ScTaP2 (R3m, rhombohedral) by DFT-r2SCAN (remark: metallic, and in good metals electrons carry most of the heat) => Pugh's ductility index (B/G) 1.59, longitudinal acoustic velocity 6.22 km/s, shear-wave speed cs 3.63 km/s, average elastic wave velocity vm 4.03 km/s, TD 466 K, amorphous limit of the lattice thermal conductivity 1.1 W/m-K
Y5AuSn3 (P63/mcm, hexagonal) by DFT-r2SCAN (remark: metallic, and in good metals electrons carry most of the heat) => Pugh's ductility index (B/G) 1.63, longitudinal acoustic velocity 4.26 km/s, shear-wave speed cs 2.48 km/s, average elastic wave velocity vm 2.75 km/s, TD 273 K, amorphous limit of the lattice thermal conductivity 0.57 W/m-K